gas-phase dissociative ionization e⁻ + Ir(iPr-amd)(CO)2 → Ir(CO)2⁺ + iPr-amd + 2 e⁻, iPr-amd: N,N'-diisopropylacetamidinato
functional: B2GP-PLYP-D3(BJ)//ωB97X-D3(BJ)
remark: not checked against measurements; a ground state's spin is unsure
0 K thermochemical limit for the reaction: 13.41 eV

monoclinic ZrO2 in P21/c, interstitial Zr, charge -1, spin 1/2, about C1 symmetry, nucleus: Zr with 7 O at 2.14 to 2.31 Å and 1 Zr at 2.67 Å, with the most spin
functional: PBEsol on HSE06 geometries
spin-up minus spin-down electron count in the atom's Voronoi cell: 0.218 electrons

triply charged cation [Ru(HO₂)(H₂O)₅]³⁺ in water, octahedral, triplet, ligand bound by 1 O, protonated at O; ligand, in any protonation state: peroxide
functional: ωB97M-V/SMD//B3LYP-D4 with no outer waters
remark: a structure keeps a stray imaginary mode; a ligand is largely a radical, so the oxidation state is only formal
Ru IAO atomic charge: 1.50 e
net charge on the HO₂ ligand from IAO population analysis: 0.15 e
mean q_IAO per H₂O ligand: 0.27 e
q_IAO(most positive H): 0.473 e
atomic spin population of ruthenium: 1.05

the reaction Ir(cod)* → Ir(cyclo[CCH2CH2CHCHCH2CH2CH])* + H* on Ir(211), cod: 1,5-cyclooctadiene
functional: rev-vdW-DF2
remark: this method puts whole depositions too far uphill
ΔE of reaction with adsorbates at infinite separation: -0.63 eV

the reaction star-C4* → CCC* + C* on Al-terminated Al3Ta(110), star-C4: three bare carbon atoms around a fourth
functional: RPBE//rev-vdW-DF2
remark: not checked against measurements
ΔE of reaction with adsorbates at infinite separation: -0.47 eV

CClBr₂ + Cl⁺ + 2e⁻ channel in the electron ionization of gas-phase CCl₂Br₂
functional: PBE0-D3(BJ)//ωB97X-D3(BJ)
0 K thermochemical limit for the reaction: 15.76 eV

cyclo[C(CH₂CH₂)CHCHCHCH]_ad + O_ad → cyclo[C(CHCH₂)CHCHCHCH]_ad + OH_ad on the (101̄1) surface of Ru
functional: r2SCAN+rVV10//rev-vdW-DF2
remark: the same calculation in rev-vdW-DF2 missed its lab check; only an estimate, as no saddle converged
E_act vs. separately adsorbed reactants: 1.13 eV

gas-phase dissociative ionization e⁻ + BMe2(iPr) → BMe(iPr)⁺ + CH3 + 2 e⁻
functional: ωB97M-V//ωB97X-D3(BJ)
remark: not checked against measurements
0 K thermochemical limit for the reaction: 10.20 eV

amorphous Al₂O₃ film surface with an areal OH density of 7.2/nm², H2 adsorbed on a full inhibitor layer of (diethylamino)trimethylsilane (bound by SiMe3(NEt2) + H* → SiC3H9* + C4H11N; 2.7 per nm²), 1.11 nm² slab cell, gas phase at 10 Pa
functional: transition-state theory on ωB97M-V//r2SCAN+rVV10
remark: r2SCAN+rVV10 missed its lab check on layers' densities and losses; one patch of a glass that a learned potential made; the slab has a lower form
log10 of the equilibrium fractional coverage by the intact molecule at 250 °C, ignoring reactions: -7.8

Si₃N₄ (amorphous, 4.3 NH₂ + 4.3 NH per nm²), C atom (in C4H8O; bonded to H, O and C, and to N of the surface) of reacted butanal (inserted into a surface Si-N bond), areal coverage of 0.86 per square nanometer
functional: r2SCAN ΔSCF on r2SCAN+rVV10 geometries
remark: its lab check passed, but had no case like this; one small patch, and a learned potential made the glass; the surface is metastable, as it has a lower form; other products may be lower
C 1s core-electron binding energy (CEBE) from the adsorbate-free substrate's vacuum level on a scale anchored to one measured line: 290.94 eV

F-terminated β-Ga₂O₃(010) (11.6 F/nm²), reaction Ga(TMEDA)* + 3 F* → Ga vacancy + GaF3(TMEDA)(g) (TMEDA = tetramethylethylenediamine) at a top Ga atom (originally bonded to 3 F and 2 O), 1.37 nm^2 surface supercell
functional: HSE06-D3(BJ)//r2SCAN+rVV10
remark: not checked against measurements; the surface is metastable, as it has a lower form
energy to desorb the etch product: 4.84 eV

rutile GeO2 in P42/mnm, As on Ge's site
functional: r2SCAN meta-GGA
remark: this charge state isn't settled
r_min(As–O), charge state q = 0: 1.93 Å
As off-site displacement, q = 0: 0.00 Å

titanium disilicide in #70, Sn(Ti) defect, rich limits from the elemental reference phases or the onset of spontaneous vacancy formation, neglecting secondary compound phases
functional: RPBE on r2SCAN geometries
remark: not checked against measurements
E_sol(Sn), Ti-rich, μ_Sn = E_bulk(Sn): 4.54 eV
E_sol(Sn), Si-rich, μ_Sn = E_bulk(Sn): 2.99 eV

tungsten disilicide (211) surface in #139, outer planes as cut: Si/Si/W/Si at depths of 0.0/0.5/0.9/1.4 Å, axes: 3.2 × 3.2 × 7.9 Å
functional: optB88-vdW//rev-vdW-DF2
remark: not checked against measurements
work function φ: 5.2 eV
measured: WSi2 (I4/mmm): work function = 4.7 eV (approximate mid-value of reported values)

clean GaAs(001)-β2(2×4), reaction Zn(CH3)2(g) → ZnCH3* + CH3* (dissociative adsorption) at the two atoms of one dimer (bare As and bare As), dimer of the uppermost layer, lateral cell area of 2.55 nm²
functional: rev-vdW-DF2//r2SCAN+rVV10
remark: not checked against measurements
adsorption energy before reaction (negative if bound): -0.36 eV
ΔE_rxn from the separated reactants to the product: -0.50 eV

La₄Rh₃ in #220, at the r2SCAN equilibrium geometry
functional: PBEsol + Boltzmann transport with a constant mean free path
remark: the same calculation in r2SCAN missed its lab check
ordinary R_H (295 K, B → 0): -1.70 ×10⁻¹⁰ m³/C

Te_S in free-standing monolayer 1T-HfS₂
functional: HSE06 hybrid DFT
q at E_F = E_VBM + E_g/2: 0.00 e
most positive thermodynamically stable charge: 2 e
lowest accessible stable charge state q: 0.00 e

amorphous SiO₂ film surface with an areal OH density of 4.1/nm², reaction O-H* + Ru(tmm)(CO)3 → O-Ru(CO)3(tmm·H)* (Ru(tmm)(CO)3 = tricarbonyl(trimethylenemethane)ruthenium) at a full inhibitor layer of CF3COOH (bound by CF3COOH + OH* → C2O2F3* + H2O; 3.4 per nm²), simulation cell cross-section 1.45 nm²
functional: r2SCAN+rVV10
remark: not checked against measurements; one patch of a glass that a learned potential made; the slab has a lower form
adsorbed-product state energy with respect to the isolated reactants: 0.87 eV

gallium zinc oxide (amorphous, 1 Ga per 2 Zn), Ga atom (with a share of the trapped electrons; neighbours O at 1.89, 1.91 and 1.96 Å; nearest metal Zn at 2.38 Å; 5.68 Å from the defect) at interstitial H (charge -1; as a hydroxyl; nearest metals Zn at 2.4 Å, Ga at 2.5 Å, Zn at 2.5 Å, Zn at 2.5 Å and Ga at 3.0 Å)
functional: r2SCAN ΔSCF
remark: not checked against measurements; a learned potential made the glass; metals trap two of the electrons, and in HSE06 such forms are almost never as stable as charge +1; without the cell's charged background, about 0.2 eV higher per unit of positive charge
Ga 2p BE shift vs. mean Ga BE of the defect-free film: -0.98 eV

the reaction TiNI3* → TiI3* + N* on N/Ti-terminated TiN(100)
functional: harmonic transition-state theory on rev-vdW-DF2
remark: this method missed its lab check on barriers
log10 of the forward rate coefficient in s⁻¹ at 200 °C: -18.0
log10 of the forward rate coefficient in s⁻¹ at 300 °C: -12.5
log10 of the forward rate coefficient in s⁻¹ at 400 °C: -8.6
log10 of the site-normalized backward rate constant in s⁻¹ at unit coverages, 300 °C: 8.7

SiCH₃(a) + H(a) → CH₄(a) + Si(a) on Cu(111)
functional: r2SCAN+rVV10//rev-vdW-DF2
remark: not checked against measurements
ΔE of reaction with adsorbates at infinite separation: 0.62 eV

gas-phase reaction Al(CH3CH(CH2)CH3)2(MeCp) → AlH(CH3CH(CH2)CH3)(MeCp) + CH3C(CH2)CH3
functional: PBE0-D3(BJ)
remark: the same calculation in ωB97M-V missed its lab check on main-group barriers
activation enthalpy at 298 K (one step): 130.6 kJ/mol
S(TS) − S(reactants) at 298 K and 1 bar, single step: -13 J/(mol K)

Al(C₂H₅)₂(ads) + Ti(CH₃)Cl₃(ads) → Al(C₂H₅)₂Cl(ads) + Ti(CH₃)Cl₂(ads) on Al-terminated γ-TiAl(110)
functional: rev-vdW-DF2
remark: a reactant or product has no intact minimum
transition-state Ti–Cl bond length for the bond being broken: 3.38 Å
TS Al···Cl distance (bond formation): 2.68 Å
imaginary frequency of the transition state (magnitude, rigid slab): 88 cm^-1
net atomic Bader charges summed over the adsorbate in the transition state: -2.10 e

GeHCl₂ + H⁺ + 2e⁻ channel in the electron ionization of gas-phase GeH₂Cl₂
functional: r2SCAN-D4//ωB97X-D3(BJ)
remark: not checked against measurements
0 K thermochemical limit for the reaction: 16.86 eV